## free-standing ZrO2 slab (parent phase: polar orthorhombic Pca21, orientation: (101), cation layers: 8), polar axis c, with 1 × (F⁻ added on the positive face and H⁺ added on the negative face) per 37 Å² cell
r2SCAN+rVV10 results
remark: not checked against measurements
average net cation charge from Bader analysis in cation layer 7, counted from the face with positive bound charge: 2.68 e
average net cation charge from Bader analysis in cation layer 8, counted from the face with positive bound charge: 2.61 e

## α-cristobalite SiO2(101) with 4.9 Cl per nm²
r2SCAN+rVV10 results
remark: a thin slab's edges, which may be those of its other face
EV relative to E_vac: -8.56 eV
energy of the bottom of the conduction band, with the vacuum level as zero: -1.80 eV

## wurtzite GaN with Lu on 8.33% of the cation sites, (0001) film at +1% biaxial strain, one quasi-random Ga44Lu4N48 cell, lowest unconstrained path found for polarization reversal in 48 formula units
HSE06 on r2SCAN+rVV10 geometries results
remark: not checked against measurements
ΔEsw (switching barrier): 94.0 meV per formula unit

## thermal ALD of Ni2Si on Ni-terminated δ-Ni2Si(100) (axes b < a < c) from Ni(Me-amd)2, then SiH4, then H2, doses: 10 Pa for 2 s then 100 Pa for 10 s then 100 Pa for 10 s, with 5 s purges, Me-amd: N,N'-dimethylacetamidinate
a mean-field microkinetic model on RPBE//rev-vdW-DF2 (worse than guessing on published processes) results
remark: this model missed its lab check; growth from the precursor alone may be false; the precursor already loosens a ligand as it lands; the model has no sink for the precursor's carbon, so any that stays limits growth; saturation is unsure, as dense layers rebuild the surface; unlimited, CVD-like growth from an endless supply of gas, off the film's composition
net Ni deposition per ALD cycle at 100 °C: 1900 atoms/nm²
net Si deposition per ALD cycle at 100 °C: 3800 atoms/nm²
net Ni deposition per ALD cycle at 200 °C: 160000 atoms/nm²
net Si deposition per ALD cycle at 200 °C: 180000 atoms/nm²
net Ni deposition per ALD cycle at 300 °C: 140000 atoms/nm²
net Si deposition per ALD cycle at 300 °C: 160000 atoms/nm²

## O-deficient, Ga-doped monoclinic ZrO2 (P21/c), 12.5% of cation sites holding Ga and 3.12% of O sites empty for charge neutrality, stress-free, one quasi-random Zr28Ga4O62 cell
PBEsol results
remark: not checked against measurements; the polar phase is strongly distorted
total energy difference with respect to the polar Pca2_1 polymorph: -22.7 meV per formula unit

## amorphous InGaZnO4 of low density (5.53 g/cm³), O atom (of a hydroxyl; neighbours Ga at 1.95 Å (which has 4 O), Zn at 2.19 Å (4 O), In at 2.39 Å (6 O); H at 0.972 Å; 0.97 Å from the defect) at interstitial H (charge -1; as a hydroxyl; nearest metals In at 2.5 Å, Ga at 2.5 Å, Ga at 2.6 Å, Zn at 2.6 Å and In at 3.1 Å)
HSE06 ΔSCF on r2SCAN geometries results
remark: a learned potential made the glass; metals trap two of the electrons, and in HSE06 such forms are almost never as stable as charge +1; includes a lasting rearrangement of the glass; without the cell's charged background, about 0.2 eV higher per unit of positive charge
O 1s core-level shift (CLS) from the mean O binding energy in the pristine film: 1.83 eV

## hexacoordinate site on the (01-12) face of GaF3, reaction Ga(acac)* + 2 F* → Ga vacancy + GaF2(acac)(g) at a top Ga atom (originally bonded to 6 F), 2.01 nm² cell
r2SCAN+rVV10 results
remark: not checked against measurements
energy change on desorption of the etch product: 4.81 eV

## gas-phase reaction AlMe2(CH2Ph) → AlMe2 + CH2Ph
ωB97M(2)//PBE0-D3(BJ) results
remark: not checked against measurements
bond dissociation enthalpy at 298 K: 303.1 kJ mol⁻¹

## bare TiN(100) surface, tetrakis(ethylmethylamido)hafnium adsorbed, 1.16 nm² cell, gas at 10 Pa
transition-state theory on rev-vdW-DF2//r2SCAN+rVV10 results
remark: not checked against measurements; crowded by its periodic images
log10 of the equilibrium fractional coverage of the molecular (non-dissociated) precursor state at 250 °C, ignoring its reactions: -0.1

## w-AlN:Sc with Sc at 25% of cation sites, (0001) film at -3% biaxial strain, one quasi-random Al36Sc12N48 cell, uniform polarization reversal through the layered hexagonal structure
r2SCAN+rVV10 results
remark: not checked against measurements
ΔEsw (switching barrier): 529.9 meV per formula unit
energy difference between the reversed and initial states at fixed dopant positions: 4.1 meV per formula unit

## Zr-substituted ZnO (P63mc, Zn-site dopant fraction 6.25%, dopant concentration 2.6×10²¹ cm⁻³), periodic array of neutral dopants, at the undoped r2SCAN lattice, no spin-orbit coupling
r2SCAN results
remark: not checked against measurements
EF − E_CBM of the pure host at equal electron concentration with a homogeneous compensating background charge: 2.436 eV

## amorphous phase of In-Ga-Zn-O with 1:3:6 cation stoichiometry, O atom (bonded to 1 In and 2 Zn; to 1 In and 3 Zn without the defect; 3.45 Å from the defect) at interstitial H (charge -1; as H on metal; nearest metals Zn at 1.7 Å, In at 1.8 Å, In at 2.7 Å, Zn at 3.3 Å and In at 3.4 Å)
r2SCAN results
remark: not checked against measurements; a learned potential made the glass; usually not the lowest form at this charge; without the cell's charged background, about 0.2 eV higher per unit of positive charge; with the core hole its sign may differ
initial-state oxygen 1s core-electron binding energy minus its mean value in the film without defects: -1.10 eV
O 1s binding energy shift without final-state effects, relative to the same atom in the absence of the defect: -0.71 eV

## a-In-Ga-O (In:Ga = 3:1) containing an F_i defect, at a site where it rests at charge -1 as a fluoride ion, with F bonded to In at 2.05 Å, In at 2.18 Å, Fermi level at the conduction band minimum, against ½F2
HSE06 results
remark: a learned potential made the glass; not checked against measurements; one site in one model
energy required to form the defect in charge state -1: -2.79 eV

## (0001) surface of β-Si3N4 with NH2 and NH coverages of 6.0 and 6.0 nm⁻², Si atom (bonded to 3 Cl and Si) of intact adsorbed Si2Cl6, coverage 0.67 per nm²
r2SCAN ΔSCF on r2SCAN+rVV10 geometries results
remark: not checked against measurements
ΔEB(Si 2p3/2) relative to Si coordinated by 3 Cl and one Si in Si2Cl6 gas: -2.53 eV
initial-state Si 2p3/2 CLS vs. Si with 3 Cl and one Si as nearest neighbors in Si2Cl6 vapor: -1.58 eV
relaxation contribution to the Si 2p3/2 chemical shift, referenced to silicon bonded to 3 Cl and one Si in the free Si2Cl6 molecule: -0.95 eV

## Sb-substituted ZnO (P63mc, Zn-site dopant fraction 2.78%, dopant concentration 1.2×10²¹ cm⁻³), periodic array of neutral dopants, at the undoped r2SCAN lattice, site symmetry 3m, no spin-orbit coupling
HSE06 on r2SCAN geometries results
remark: this method missed its lab check; another form is close in energy, and other methods may prefer it
theoretical bandgap shift upon doping, measured between the host-like band edges: 0.259 eV

## bixbyite indium oxide (No. 206), Cu-for-In substitution (CuIn), S6-symmetric In site, neutral, 2 unpaired electrons, 1e20 defects/cm³, 300 K, relaxation-time approximation
PBEsol (partly with r2SCAN force constants) + T-matrix and Boltzmann transport results
remark: the same calculation in r2SCAN missed its lab check; leaves out scattering by the defect's spin or reorientation
phonon frequency at 50% thermal conductivity accumulation: 1.5 THz
phonon mean free path ℓ at which the normalised accumulated κ is 50%: 120 nm